First-principles data

| crystal | system | method | remark | result |
|---|---|---|---|---|
| bare (111) facet of bixbyite-structured In₂O₃ | ligand transfer O* + CF4 → O-CF3* + F*, which hands F to a top In atom (originally bonded to 5 O), A = 1.78 nm² per surface cell | r2SCAN+rVV10 | not checked against measurements; the ligand ends on another atom | reaction energy (from the separated reactants to the product) -2.01 eV |
| H adatom on Al/Ni-terminated NiAl(110) with 4.9 Al(CH₃) per nm² preadsorbed | lateral cell area: 1.64 nm² | r2SCAN+rVV10//rev-vdW-DF2 | the same calculation in rev-vdW-DF2 missed its lab check on clean surfaces | formation energy (against H2(g)) -0.32 eV |
| polar Pca2₁ orthorhombic ZrO₂ | (011) film, biaxial strain ε = -2%, uniform switching, spacer layer becoming polar and polar layer becoming spacer | PBEsol | the same calculation in r2SCAN+rVV10 missed its lab check; real films switch at far lower fields | intrinsic coercive field from the path's steepest slope (forward) 9.3 MV/cm; intrinsic coercive field from the path's steepest slope (backward) 9.3 MV/cm |
| V_O near the a-Al₂O₃/β-Ga₂O₃(2̄01) interface | β-Ga₂O₃ side of interface 1, 6.0 Å deep, site bound to 4 Ga atoms | HSE06 | one site in one model; this method missed its lab check | transition level above valence band of β-Ga2O3 (+2/0) 3.22 eV; transition level below conduction band of β-Ga2O3 (+2/0) 0.97 eV; transition level above valence band of amorphous Al2O3 (+2/0) 2.52 eV; transition level below conduction band of amorphous Al2O3 (+2/0) 2.91 eV |